the reaction MoBr4* → MoBr3* + Br* on Si-terminated tetragonal MoSi2(112) by rev-vdW-DF2 (remark: it probably has a faster way to split) => breaking Mo-Br bond distance at the TS 3.20 angstrom, imaginary frequency of the transition state (magnitude, rigid slab) 44 cm^-1, Bader charge on the adsorbate in the transition state (net) -1.16 e, ΔZPE‡ (forward) -0.01 eV
Br-transfer step from adsorbed MoOBr4 to the Mo(321) surface, MoOBr4* → MoOBr3* + Br* by rev-vdW-DF2 => breaking Mo-Br bond distance at the TS 3.46 angstrom, imaginary frequency of the transition state (magnitude, rigid slab) 29 cm^-1, Bader charge on the adsorbate in the transition state (net) -1.95 e, ΔZPE‡ (forward) 0.00 eV
the reaction MoO2Br* → MoO2* + Br* on Si-terminated Mo3Si(110) by rev-vdW-DF2 => breaking Mo-Br bond distance at the TS 3.27 angstrom, imaginary frequency of the transition state (magnitude, rigid slab) 71 cm^-1, Bader charge on the adsorbate in the transition state (net) -1.19 e, ΔZPE‡ (forward) -0.02 eV
surface reaction MoO2(NH2)Br(ads) → MoO2(NH2)(ads) + Br(ads) on the Mo/N-terminated (001) plane of β-Mo2N by rev-vdW-DF2 => breaking Mo-Br bond distance at the TS 3.44 angstrom, imaginary frequency of the transition state (magnitude, rigid slab) 47 cm^-1, Bader charge on the adsorbate in the transition state (net) -1.49 e, ΔZPE‡ (forward) -0.01 eV